Computed values

formula & space group & case & method & remark & result \\
\hline
pentlandite-type Co₉Se₈ (111) & - & Co termination above Co and 4 Se & r²SCAN & - & workfunction 3.81 eV \\
CaIn₂ (0001) & P6₃/mmc & Ca termination above In & r²SCAN & - & workfunction 2.29 eV \\
SrCa₅S₆ & C2/m & Sr-site vacancy, in the growth limit that most favours this defect & r2SCAN with HSE06 band edges & - & E_f(q = +4, EF = E_VBM) 1.83 eV; E_f(q = +3, EF = E_VBM) 1.81 eV; E_f(q = +2, EF = E_VBM) 1.64 eV; E_f(q = +1, EF = E_VBM) 2.61 eV; E_f(q = 0, EF = E_VBM) 3.28 eV; E_f(q = -1, EF = E_VBM) 3.53 eV \\
Ag₃Cu₃P₂S₈ (010) & P1 & 2 S termination above AgCu, from the bulk band edges & HSE06 & - & valence band maximum below the vacuum level 5.87 eV \\
Mg₂Cd₃TeS₄ & I4̄m2 & H interstitial defect, in the growth limit that most favours this defect & r2SCAN+rVV10 with HSE06 band edges & - & E_f(q = +1, EF = E_VBM) 0.81 eV; E_f(q = -1, EF = E_VBM) 2.97 eV \\
Sb₂SeS₂ & Pnma & S-site vacancy, Wyckoff 4c, x = 0.36, y = 0.25, z = 0.77 & r2SCAN+rVV10 with HSE06 band edges & By its imaginary polar vibration the perfect crystal would distort at 0 K, and these numbers are for the undistorted form & unpaired-spin count for q = +2 0.00; unpaired-spin count for q = 0 0.00; unpaired-spin count for q = -1 1 \\
ZnGa₂O₄ & Imma & O interstitial & r2SCAN with HSE06 band edges & further charges may be stable & (0/1-) acceptor level above the valence band 2.54 eV; (0/1-) acceptor level below the conduction band 0.82 eV; (1-/2-) double acceptor level above the valence band 2.77 eV; (1-/2-) double acceptor level below the conduction band 0.59 eV \\
Sr₂LaGaO₅ & Fmmm & H interstitial defect, in the growth limit that most favours this defect & r2SCAN with HSE06 band edges & - & E_f(q = +1, EF = E_VBM) -1.84 eV; E_f(q = -1, EF = E_VBM) 4.86 eV \\
hexagonal delafossite YCuO₂ & - & neutral Cu-site vacancy, copper chemical potential at its upper limit & r²SCAN & - & energy of formation 1.65 eV \\
HfMn6Sn6 & P6/mmm & (0001) surface, ending in Sn over 3 Mn & r²SCAN & - & workfunction 4.63 eV \\
KAg₅S₃ & P6̄2c & S interstitial, in the growth limit that most favours this defect & r2SCAN with HSE06 band edges & further charges may be stable & E_f(q = 0, EF = E_VBM) 0.83 eV; E_f(q = -1, EF = E_VBM) 2.94 eV \\
Ba₂Ge₂Te₅ & Pna2₁ & Te-site vacancy, crystallographic site 4a located at 0.08, 0.7, 0.55 & HSE06 & further charges may be stable; From another starting structure this defect rearranged the whole cell, so a lower form exists, its energies are upper limits, and its levels may be wrong & (2+/0) transition level above the valence band 0.50 eV; (2+/0) transition level below the conduction band 0.84 eV \\